Computed values

According to r2SCAN + T-matrix, Er$_{Si}$ in zinc blende Ge$_{0.5}$Si$_{0.5}$ (ordered approximant, charge state q = +1, with Er off-centering) (remark: not checked against measurements; rough, as its electronic state depends on the k-points; the real, disordered material conducts heat much less well; sensitive to a small gap between the defect's levels) has a resonance frequency for phonon scattering of 1.2 THz.